When L12 ZrAl3 (Pm-3m) is calculated with phonons alone in r2SCAN, at 300 K, the r2SCAN electron mean free path at 300 K, including any spin-orbit correction is 10.3 nm and the intrinsic (phonon-limited) resistivity ρ_e-ph at T = 300 K (r²SCAN plus SOC correction, if any) is 9.93 micro-ohm cm. We ran phonons alone in r2SCAN, at 300 K on MgS3Y2 (P-3m1) and found that its r2SCAN electron mean free path at 300 K, including any spin-orbit correction is 5.5 nm and its intrinsic (phonon-limited) resistivity ρ_e-ph at T = 300 K (r²SCAN plus SOC correction, if any) is 54.62 micro-ohm cm. We ran the Boltzmann equation for a metal (on r2SCAN's electron-phonon coupling, with PBEsol's spin-orbit correction) on Hf2Si (I4/mcm) and found that its r2SCAN electron mean free path at 300 K, including any spin-orbit correction is 10.1 nm, its intrinsic (phonon-limited) resistivity ρ_e-ph at T = 300 K (r²SCAN plus SOC correction, if any) is 24.38 micro-ohm cm, its electrical resistivity of a square nanowire 8 nm wide at 300 K (r2SCAN, with any SOC correction) is 23.0 micro-ohm cm, its r2SCAN Drude scattering time τ of electrons at 300 K, including any SOC correction is 16.6 fs, its ρ_max/ρ_min over crystal directions is 2.39 and its ρ_ph(300 K) along the most conductive axis is 14.94 micro-ohm cm. When Ba2Ta5O9 (P4/mmm) is calculated with the Boltzmann equation for a metal (on r2SCAN's electron-phonon coupling, with PBEsol's spin-orbit correction), the r2SCAN electron mean free path at 300 K, including any spin-orbit correction is 13.8 nm, the intrinsic (phonon-limited) resistivity ρ at 300 K is 24.14 micro-ohm cm, the electrical resistivity of a square nanowire 8 nm wide at 300 K (r2SCAN, with any SOC correction) is 38.9 micro-ohm cm, the r2SCAN Drude scattering time τ of electrons at 300 K, including any SOC correction is 20.8 fs, the ρ_max/ρ_min over directions (r2SCAN, SOC-corrected where applicable) is 11.55 and the lowest principal value of ρ_e-ph at 300 K from r2SCAN with any correction for spin-orbit interaction is 16.79 micro-ohm cm. We ran phonons alone in r2SCAN, at 300 K on B4Ru (Pmmn) and found that its r2SCAN electron mean free path at 300 K, including any spin-orbit correction is 22.4 nm and its intrinsic (phonon-limited) resistivity ρ at 300 K is 24.26 micro-ohm cm. We ran phonons alone in r2SCAN, at 300 K on C2SiTi4 (Cmcm) and found that its r2SCAN electron mean free path at 300 K, including any spin-orbit correction is 5.7 nm and its intrinsic (phonon-limited) resistivity ρ at 300 K is 30.49 micro-ohm cm. When HfN4YZr2 (R3m) is calculated with the Boltzmann equation for a metal (on r2SCAN's electron-phonon coupling, with PBEsol's spin-orbit correction), the r2SCAN electron mean free path at 300 K, including any spin-orbit correction is 5.8 nm, the intrinsic (phonon-limited) resistivity ρ at 300 K is 19.00 micro-ohm cm, the electrical resistivity of a square nanowire 8 nm wide at 300 K (r2SCAN, with any SOC correction) is 29.3 micro-ohm cm, the r2SCAN Drude scattering time τ of electrons at 300 K, including any SOC correction is 5.8 fs, the ρ_max/ρ_min over directions (r2SCAN, SOC-corrected where applicable) is 1.08 and the lowest principal value of ρ_e-ph at 300 K from r2SCAN with any correction for spin-orbit interaction is 18.51 micro-ohm cm. We ran phonons alone in r2SCAN, at 300 K on NiS4Y5 (C2/m) and found that its r2SCAN electron mean free path at 300 K, including any spin-orbit correction is 3.9 nm and its intrinsic (phonon-limited) resistivity ρ at 300 K is 85.84 micro-ohm cm. We ran the Boltzmann equation for a metal (on r2SCAN's electron-phonon coupling, with PBEsol's spin-orbit correction) on ReTcTi2 (Fm-3m) and found that its r2SCAN electron mean free path at 300 K, including any spin-orbit correction is 8.9 nm, its intrinsic (phonon-limited) resistivity ρ_e-ph at T = 300 K (r²SCAN plus SOC correction, if any) is 7.70 micro-ohm cm, its electrical resistivity of a square nanowire 8 nm wide at 300 K (r2SCAN, with any SOC correction) is 16.0 micro-ohm cm, its r2SCAN Drude scattering time τ of electrons at 300 K, including any SOC correction is 11.7 fs, its ρ_max/ρ_min over directions (r2SCAN, SOC-corrected where applicable) is 1.00 and its lowest principal value of ρ_e-ph at 300 K from r2SCAN with any correction for spin-orbit interaction is 7.70 micro-ohm cm. We ran the Boltzmann equation for a metal (on r2SCAN's electron-phonon coupling, with PBEsol's spin-orbit correction) on NaCl-type SbY and found that its r2SCAN electron mean free path at 300 K, including any spin-orbit correction is 30.4 nm, its intrinsic (phonon-limited) resistivity ρ_e-ph at T = 300 K (r²SCAN plus SOC correction, if any) is 26.34 micro-ohm cm, its τ_Drude(300 K) is 44.2 fs, its ρ_max/ρ_min over directions (r2SCAN, SOC-corrected where applicable) is 1.00 and its lowest principal value of ρ_e-ph at 300 K from r2SCAN with any correction for spin-orbit interaction is 26.34 micro-ohm cm. We ran the Boltzmann equation for a metal (on r2SCAN's electron-phonon coupling, with PBEsol's spin-orbit correction) on B33 HfNi and found that its r2SCAN electron mean free path at 300 K, including any spin-orbit correction is 5.8 nm, its intrinsic (phonon-limited) resistivity ρ_e-ph at T = 300 K (r²SCAN plus SOC correction, if any) is 29.09 micro-ohm cm, its electrical resistivity of a square nanowire 8 nm wide at 300 K (r2SCAN, with any SOC correction) is 32.9 micro-ohm cm, its r2SCAN Drude scattering time τ of electrons at 300 K, including any SOC correction is 12.0 fs, its ρ_max/ρ_min over directions (r2SCAN, SOC-corrected where applicable) is 1.50 and its lowest principal value of ρ_e-ph at 300 K from r2SCAN with any correction for spin-orbit interaction is 23.08 micro-ohm cm. We ran phonons alone in r2SCAN, at 300 K on ordered ScSe0.2S0.8 (R-3m) and found that its r2SCAN electron mean free path at 300 K, including any spin-orbit correction is 2.4 nm and its intrinsic (phonon-limited) resistivity ρ_e-ph at T = 300 K (r²SCAN plus SOC correction, if any) is 48.62 micro-ohm cm. We ran the Boltzmann equation for a metal (on r2SCAN's electron-phonon coupling, with PBEsol's spin-orbit correction) on HfLa2Pd9 (P4/mmm) and found that its r2SCAN electron mean free path at 300 K, including any spin-orbit correction is 23.4 nm, its intrinsic (phonon-limited) resistivity ρ_e-ph at T = 300 K (r²SCAN plus SOC correction, if any) is 10.96 micro-ohm cm, its electrical resistivity of a square nanowire 8 nm wide at 300 K (r2SCAN, with any SOC correction) is 20.2 micro-ohm cm, its r2SCAN Drude scattering time τ of electrons at 300 K, including any SOC correction is 30.9 fs, its ρ_max/ρ_min over crystal directions is 1.02 and its ρ_ph(300 K) along the most conductive axis is 10.80 micro-ohm cm. When AgPd2Pt (Cmmm) is calculated with the Boltzmann equation for a metal (on r2SCAN's electron-phonon coupling, with PBEsol's spin-orbit correction), the r2SCAN electron mean free path at 300 K, including any spin-orbit correction is 8.2 nm, the intrinsic (phonon-limited) resistivity ρ_e-ph at T = 300 K (r²SCAN plus SOC correction, if any) is 11.92 micro-ohm cm, the electrical resistivity of a square nanowire 8 nm wide at 300 K (r2SCAN, with any SOC correction) is 14.5 micro-ohm cm, the r2SCAN Drude scattering time τ of electrons at 300 K, including any SOC correction is 13.1 fs, the ρ_max/ρ_min over crystal directions is 1.49 and the ρ_ph(300 K) along the most conductive axis is 9.63 micro-ohm cm. When Si3Ti5 (P6_3/mcm) is calculated with phonons alone in r2SCAN, at 300 K, the r2SCAN electron mean free path at 300 K, including any spin-orbit correction is 4.8 nm and the intrinsic (phonon-limited) resistivity ρ at 300 K is 46.46 micro-ohm cm. As measured, it has a resistivity of 55 μΩ cm (298 K). We ran the Boltzmann equation for a metal (on r2SCAN's electron-phonon coupling, with PBEsol's spin-orbit correction) on W3B2 (P4/mbm) and found that its r2SCAN electron mean free path at 300 K, including any spin-orbit correction is 4.6 nm, its intrinsic (phonon-limited) resistivity ρ_e-ph at T = 300 K (r²SCAN plus SOC correction, if any) is 25.48 micro-ohm cm, its electrical resistivity of a square nanowire 8 nm wide at 300 K (r2SCAN, with any SOC correction) is 35.5 micro-ohm cm, its τ_Drude(300 K) is 5.97 fs, its ρ_max/ρ_min over directions (r2SCAN, SOC-corrected where applicable) is 1.38 and its lowest principal value of ρ_e-ph at 300 K from r2SCAN with any correction for spin-orbit interaction is 23.16 micro-ohm cm. We ran the Boltzmann equation for a metal (on r2SCAN's electron-phonon coupling, with PBEsol's spin-orbit correction) on TiW7 (Im-3m) and found that its r2SCAN electron mean free path at 300 K, including any spin-orbit correction is 23.5 nm, its intrinsic (phonon-limited) resistivity ρ at 300 K is 6.74 micro-ohm cm, its electrical resistivity of a square nanowire 8 nm wide at 300 K (r2SCAN, with any SOC correction) is 27.2 micro-ohm cm, its r2SCAN Drude scattering time τ of electrons at 300 K, including any SOC correction is 26.2 fs, its ρ_max/ρ_min over directions (r2SCAN, SOC-corrected where applicable) is 1.00 and its lowest principal value of ρ_e-ph at 300 K from r2SCAN with any correction for spin-orbit interaction is 6.74 micro-ohm cm. When AsSiTa (P4/nmm) is calculated with the Boltzmann equation for a metal (on r2SCAN's electron-phonon coupling, with PBEsol's spin-orbit correction), the r2SCAN electron mean free path at 300 K, including any spin-orbit correction is 7.3 nm, the intrinsic (phonon-limited) resistivity ρ_e-ph at T = 300 K (r²SCAN plus SOC correction, if any) is 61.22 micro-ohm cm, the electrical resistivity of a square nanowire 8 nm wide at 300 K (r2SCAN, with any SOC correction) is 108.9 micro-ohm cm, the r2SCAN Drude scattering time τ of electrons at 300 K, including any SOC correction is 16.1 fs, the ρ_max/ρ_min over crystal directions is 1.13 and the ρ_ph(300 K) along the most conductive axis is 58.83 micro-ohm cm. When IrPtTe3 (R-3m) is calculated with the Boltzmann equation for a metal (on r2SCAN's electron-phonon coupling, with PBEsol's spin-orbit correction), the r2SCAN electron mean free path at 300 K, including any spin-orbit correction is 4.7 nm, the intrinsic (phonon-limited) resistivity ρ_e-ph at T = 300 K (r²SCAN plus SOC correction, if any) is 41.85 micro-ohm cm, the electrical resistivity of a square nanowire 8 nm wide at 300 K (r2SCAN, with any SOC correction) is 45.3 micro-ohm cm, the r2SCAN Drude scattering time τ of electrons at 300 K, including any SOC correction is 7.8 fs, the ρ_max/ρ_min over crystal directions is 4.14 and the ρ_ph(300 K) along the most conductive axis is 31.28 micro-ohm cm. When B6V5 (Cmmm) is calculated with phonons alone in r2SCAN, at 300 K, the r2SCAN electron mean free path at 300 K, including any spin-orbit correction is 10.2 nm and the intrinsic (phonon-limited) resistivity ρ_e-ph at T = 300 K (r²SCAN plus SOC correction, if any) is 12.57 micro-ohm cm. We ran the Boltzmann equation for a metal (on r2SCAN's electron-phonon coupling, with PBEsol's spin-orbit correction) on Hf2PdSb3 (P-4m2) and found that its r2SCAN electron mean free path at 300 K, including any spin-orbit correction is 5.3 nm, its intrinsic (phonon-limited) resistivity ρ at 300 K is 43.85 micro-ohm cm, its electrical resistivity of a square nanowire 8 nm wide at 300 K (r2SCAN, with any SOC correction) is 53.6 micro-ohm cm, its r2SCAN Drude scattering time τ of electrons at 300 K, including any SOC correction is 7.6 fs, its ρ_max/ρ_min over directions (r2SCAN, SOC-corrected where applicable) is 7.63 and its lowest principal value of ρ_e-ph at 300 K from r2SCAN with any correction for spin-orbit interaction is 31.15 micro-ohm cm. We ran phonons alone in r2SCAN, at 300 K on Nb5Si3 (I4/mcm) and found that its r2SCAN electron mean free path at 300 K, including any spin-orbit correction is 7.4 nm and its intrinsic (phonon-limited) resistivity ρ at 300 K is 25.41 micro-ohm cm. As measured, Nb5Si3 (I4/mcm) has a resistivity of 40 μΩ cm. When ordered Sc1.5In0.5N (P6_3/mmc) is calculated with phonons alone in r2SCAN, at 300 K, the r2SCAN electron mean free path at 300 K, including any spin-orbit correction is 9.6 nm and the intrinsic (phonon-limited) resistivity ρ at 300 K is 17.75 micro-ohm cm. When Hf6NiSn2 (P-62m) is calculated with the Boltzmann equation for a metal (on r2SCAN's electron-phonon coupling, with PBEsol's spin-orbit correction), the r2SCAN electron mean free path at 300 K, including any spin-orbit correction is 3.4 nm, the intrinsic (phonon-limited) resistivity ρ_e-ph at T = 300 K (r²SCAN plus SOC correction, if any) is 44.32 micro-ohm cm, the electrical resistivity of a square nanowire 8 nm wide at 300 K (r2SCAN, with any SOC correction) is 21.6 micro-ohm cm, the r2SCAN Drude scattering time τ of electrons at 300 K, including any SOC correction is 6.7 fs, the ρ_max/ρ_min over crystal directions is 7.13 and the ρ_ph(300 K) along the most conductive axis is 18.92 micro-ohm cm. We ran the Boltzmann equation for a metal (on r2SCAN's electron-phonon coupling, with PBEsol's spin-orbit correction) on InPb3Zr5 (P6_3/mcm) and found that its r2SCAN electron mean free path at 300 K, including any spin-orbit correction is 3.5 nm, its intrinsic (phonon-limited) resistivity ρ_e-ph at T = 300 K (r²SCAN plus SOC correction, if any) is 80.05 micro-ohm cm, its electrical resistivity of a square nanowire 8 nm wide at 300 K (r2SCAN, with any SOC correction) is 51.5 micro-ohm cm, its r2SCAN Drude scattering time τ of electrons at 300 K, including any SOC correction is 10.4 fs, its ρ_max/ρ_min over crystal directions is 3.22 and its ρ_ph(300 K) along the most conductive axis is 43.26 micro-ohm cm. We ran the Boltzmann equation for a metal (on r2SCAN's electron-phonon coupling, with PBEsol's spin-orbit correction) on C3HfZr2 (P-3m1) and found that its r2SCAN electron mean free path at 300 K, including any spin-orbit correction is 24.4 nm, its intrinsic (phonon-limited) resistivity ρ_e-ph at T = 300 K (r²SCAN plus SOC correction, if any) is 16.18 micro-ohm cm, its electrical resistivity of a square nanowire 8 nm wide at 300 K (r2SCAN, with any SOC correction) is 60.3 micro-ohm cm, its r2SCAN Drude scattering time τ of electrons at 300 K, including any SOC correction is 28.9 fs, its ρ_max/ρ_min over crystal directions is 1.00 and its ρ_ph(300 K) along the most conductive axis is 16.16 micro-ohm cm. We ran the Boltzmann equation for a metal (on r2SCAN's electron-phonon coupling, with PBEsol's spin-orbit correction) on Au2Ga2Sr (P4/nmm) and found that its r2SCAN electron mean free path at 300 K, including any spin-orbit correction is 4.4 nm, its intrinsic (phonon-limited) resistivity ρ_e-ph at T = 300 K (r²SCAN plus SOC correction, if any) is 36.31 micro-ohm cm, its electrical resistivity of a square nanowire 8 nm wide at 300 K (r2SCAN, with any SOC correction) is 39.6 micro-ohm cm, its τ_Drude(300 K) is 5.74 fs, its ρ_max/ρ_min over directions (r2SCAN, SOC-corrected where applicable) is 2.88 and its lowest principal value of ρ_e-ph at 300 K from r2SCAN with any correction for spin-orbit interaction is 28.41 micro-ohm cm. When GaMg (I4_1/a) is calculated with phonons alone in r2SCAN, at 300 K, the r2SCAN electron mean free path at 300 K, including any spin-orbit correction is 7.6 nm and the intrinsic (phonon-limited) resistivity ρ_e-ph at T = 300 K (r²SCAN plus SOC correction, if any) is 23.37 micro-ohm cm. When AlCY (Cmcm) is calculated with phonons alone in r2SCAN, at 300 K, the r2SCAN electron mean free path at 300 K, including any spin-orbit correction is 20.3 nm and the intrinsic (phonon-limited) resistivity ρ at 300 K is 22.12 micro-ohm cm. When Ba2CuZn (P6_3/mmc) is calculated with phonons alone in r2SCAN, at 300 K, the r2SCAN electron mean free path at 300 K, including any spin-orbit correction is 4.9 nm and the intrinsic (phonon-limited) resistivity ρ at 300 K is 46.94 micro-ohm cm. When Pd8Sn2Ge (P4/mmm) is calculated with the Boltzmann equation for a metal (on r2SCAN's electron-phonon coupling, with PBEsol's spin-orbit correction), the r2SCAN electron mean free path at 300 K, including any spin-orbit correction is 17.2 nm, the intrinsic (phonon-limited) resistivity ρ at 300 K is 20.03 micro-ohm cm, the electrical resistivity of a square nanowire 8 nm wide at 300 K (r2SCAN, with any SOC correction) is 62.4 micro-ohm cm, the r2SCAN Drude scattering time τ of electrons at 300 K, including any SOC correction is 27.8 fs, the ρ_max/ρ_min over directions (r2SCAN, SOC-corrected where applicable) is 1.05 and the lowest principal value of ρ_e-ph at 300 K from r2SCAN with any correction for spin-orbit interaction is 19.70 micro-ohm cm. We ran the Boltzmann equation for a metal (on r2SCAN's electron-phonon coupling, with PBEsol's spin-orbit correction) on Ta2Si (I4/mcm) and found that its r2SCAN electron mean free path at 300 K, including any spin-orbit correction is 6.6 nm, its intrinsic (phonon-limited) resistivity ρ at 300 K is 39.43 micro-ohm cm, its electrical resistivity of a square nanowire 8 nm wide at 300 K (r2SCAN, with any SOC correction) is 46.6 micro-ohm cm, its r2SCAN Drude scattering time τ of electrons at 300 K, including any SOC correction is 14.5 fs, its ρ_max/ρ_min over directions (r2SCAN, SOC-corrected where applicable) is 1.52 and its lowest principal value of ρ_e-ph at 300 K from r2SCAN with any correction for spin-orbit interaction is 30.48 micro-ohm cm. Measurements on it find a resistivity of 124 μΩ cm (293 K).